First-principles data

- Se2Te (C2, monoclinic): DFT-HSE06 computed band gap Eg 1.17 eV
- GeHf2SiZn2 (114) (I4mm, tetragonal): DFT-r2SCAN surface formation energy 1.33 J/m2
- Au4CuIn20LiNaRh5 (100) (Cm, monoclinic): DFT-r2SCAN CO2 adsorption energy ΔE_ads in the molecular state from r2SCAN -1.04 eV
- Ga7IrO28Ti8 (P1, triclinic): DFT-HSE06 V/N 12.5 Å³/atom
- CsB4O6 (R-3c): DFT-r2SCAN bulk modulus B 44 GPa
- titanium monosulfide (TiS) (R3m, rhombohedral): r2SCAN+rVV10 ρ 4.06 g/cm³, E_compound − E_competing phases 274 meV per atom, cohesive energy Ec 5.42 eV per atom, density of states at the Fermi energy 0.40 per eV per atom [experimental value: TiS (rhombohedral, high temperature form): density 4.5 g/cm³]
- zinc-blende InAs (F-43m): r2SCAN+rVV10 magnetization M 0.00 Bohr magnetons per atom
- SeTeW (P6_3mc, hexagonal): G0W0 with spin-orbit coupling computed band gap Eg 1.09 eV
- IrLa4Ni3 (R-3m, rhombohedral): DFT-r2SCAN ρ 7.08 g/cm³, E_compound − E_competing phases 68 meV per atom, cohesive energy Ec 4.96 eV per atom, density of states at the Fermi energy 0.92 per eV per atom
- Mg3WO6 (R-3): DFT-HSE06 computed band gap Eg 4.83 eV
- KNaO3Sn2 (P2_13, cubic): r2SCAN+rVV10 ρ 4.50 g/cm³, E_compound − E_competing phases 84 meV per atom, cohesive energy Ec 4.09 eV per atom
- BaO6Sr5 (C2/m, monoclinic): DFT-r2SCAN heat of formation -2.92 eV per atom
- Li2Al2W3TeO16 (P2): DFT-r2SCAN V/N 10.2 Å³/atom
- Mg8Ni15O24Pt (010) (Cmm2, orthorhombic): r2SCAN+U surface formation energy 0.80 J/m2
- ε-tantalum nitride (P-62m, hexagonal), reaction: release_N2: the RPA on a reaction (on r2SCAN's orbitals) energy required to liberate one N2 molecule at the RPA level 4.19 eV per molecule
- AcGeSn (Cmcm, orthorhombic): DFT-r2SCAN magnetization M 0.00 Bohr magnetons per atom
- Ge3KMn5 (I4/mmm, tetragonal): DFT-r2SCAN bulk modulus B 39 GPa
- B26LiN26 (R-3, rhombohedral): r2SCAN+D4 V/N 8.8 Å³/atom
- O25Ti12 (Cm, monoclinic): DFT-r2SCAN bulk modulus B 189 GPa
- C9Ca4Hf (Im-3m, cubic): DFT-r2SCAN bulk modulus B 128 GPa
- Nb5Si3 (I4/mcm): the RPA on formation and cohesion (on r2SCAN's orbitals) E_f (RPA) -0.69 eV per atom, RPA atomization energy per atom 6.71 eV per atom [experimental value: formation enthalpy -486 kJ/mol (298 K)]
- Hf2N4Si (310) (Fd-3m, cubic): DFT-PBEsol surface formation energy 1.44 J/m2
- KMn6O18Sr5 (P6_3/mcm, hexagonal), neutral vacant O site: DFT-r2SCAN vacancy-induced change in total magnetic moment 0.00 Bohr magnetons
- AlGeTe (R-3m, rhombohedral): DFT-HSE06 computed lowest direct bandgap 1.14 eV, computed band gap with SOC 1.07 eV
- InO14P2Sb3 (P1, triclinic): r2SCAN+rVV10 bulk modulus B 123 GPa
- Mo2O11V2 (P-1, triclinic): DFT-r2SCAN V/N 13.4 Å³/atom
- BaHgSe2 (Cmc21), (130) surface: r2SCAN+rVV10 surface formation energy 0.44 J/m2
- IMo2TaTe5 (010) (Pmmn, orthorhombic): r2SCAN+rVV10 ionization potential 4.75 eV
- Al4Cu3O12Y (100) (Im-3, cubic): DFT-r2SCAN ionization potential 5.64 eV
- Ba2Fe2GeO7 (P2_1, monoclinic): r2SCAN+U bulk modulus B 83 GPa
- C6Ga3Hf9InSbZr (P3m1, trigonal): DFT-r2SCAN magnetization M 0.00 Bohr magnetons per atom
- Li2Ga (P6/mmm): DFT-r2SCAN bulk modulus B 36 GPa